Compound; Space group; System; Functional; Remark; Specific surface energy [J/m²]; expt.
B2 RuHf; -; (211) face; PBE; -; 2.46; -
orthorhombic PtGeS; Pca2_1; (100) face; r2SCAN+rVV10; -; 1.53; -
Y2CuO2Br3; Pm; (001) surface, another cut; r2SCAN+rVV10; -; 0.12; -
C14 Os2Ce; -; (10-10) face; PBE; -; 2.01; -
LiPbF3; R3m; (21-31) surface; r2SCAN; -; 0.48; -
monoclinic Zr2Hf; Cm; (401) face; r2SCAN; -; 1.95; -
orthorhombic RbSiN2H; Pca2_1; (010) face; r2SCAN+rVV10; -; 0.20; -
trigonal LaCsSeS; P3m1; (0001) face; r2SCAN+rVV10; -; 0.50; -
TiO(SO4); C2/c; (110) surface; r2SCAN+rVV10; -; 0.57; -
monoclinic BeK2O2; P2_1/c; (001) face; r2SCAN; -; 0.35; -
tetragonal YbCs2I2Br2; I4/mmm; (105) face; r2SCAN+rVV10; may be polar; 0.26; -
tetragonal Pt2LaSi2; P4/nmm; (113) face; r2SCAN; -; 1.37; -
tetragonal BeCsPSe4; I-4; (100) face; r2SCAN+rVV10; -; 0.20; -
2H-SiC; P63mc; (10-10) surface; r2SCAN+rVV10; -; 2.83; SiC (hexagonal, P63mc): mean surface energy = 3 J/m²
trigonal Ca9Ba2Sb6; P-31m; (11-21) face; PBE; -; 0.49; -
monoclinic GaIrBa2; P2_1/m; (001) face; r2SCAN; -; 0.21; -
PdAsS; P213; (100) surface; r2SCAN; -; 0.50; -
dhcp La; P6_3/mmc; (10-11) face; PBE; -; 0.76; -
tetragonal AlPt5P; P4/mmm; (001) face, differently terminated; r2SCAN; -; 1.51; -
cubic ThTe; Pm-3m; (100) face; r2SCAN+rVV10; -; 1.25; -
monoclinic Be2ZnO3; Cc; (31-1) face; r2SCAN; -; 1.32; -
cubic Zr3Lu; Pm-3m; (111) face; PBE; -; 1.28; -
Mo2N3; C2/m; (11-3) surface; r2SCAN; -; 2.44; -
triclinic Li2Cs7Si2O8; P-1; (1-10) face; PBE; -; 0.07; -